{"formula": "Ba1 In2 P2", "sg": "P6_3/mmc, No. 194", "xc": "G0W0 with spin-orbit coupling", "calculated VBM–CBM gap [eV]": 0.84}
{"formula": "B6O7N5H11", "sg": "P-1", "xc": "HSE06+D3", "calculated VBM–CBM gap [eV]": 6.26}
{"formula": "N1 O15 W6", "sg": "Pm, No. 6", "xc": "r2SCAN", "calculated VBM–CBM gap [eV]": 0.00}
{"formula": "Cr1 Ge1 O6 Ru1", "sg": "P4_2nm, No. 102", "xc": "r2SCANh", "calculated VBM–CBM gap [eV]": 1.01}
{"formula": "Ag1 Cu1 Sb2 Se4", "sg": "C2/c, No. 15", "xc": "HSE06", "calculated VBM–CBM gap [eV]": 1.45}
{"formula": "ordered CdAs0.5P0.5", "sg": "P2_1/c, No. 14", "xc": "r2SCAN+rVV10", "calculated VBM–CBM gap [eV]": 0.61}
{"formula": "Be2 Ga1 Li1 Se4", "sg": "I-42m, No. 121", "xc": "DD-RSH-CAM with spin-orbit coupling", "calculated VBM–CBM gap [eV]": 3.89}
{"formula": "Cu2 S1 Si1 Te3 Zn1", "sg": "Cm, No. 8", "xc": "HSE06", "calculated VBM–CBM gap [eV]": 1.20}
{"formula": "Bi1 F8 Na1 O2 Ti2", "sg": "P1, No. 1", "xc": "r2SCANh", "calculated VBM–CBM gap [eV]": 4.82}
{"formula": "F6 Pb1 Si1", "sg": "P-1, No. 2", "xc": "r2SCAN+rVV10", "calculated VBM–CBM gap [eV]": 6.53}
{"formula": "Mg1 Sn3", "sg": "Pm-3m, No. 221", "xc": "r2SCAN", "calculated VBM–CBM gap [eV]": 0.00}
{"formula": "Ag2CdSnS4", "sg": "Pc", "xc": "HSE06", "calculated VBM–CBM gap [eV]": 1.58}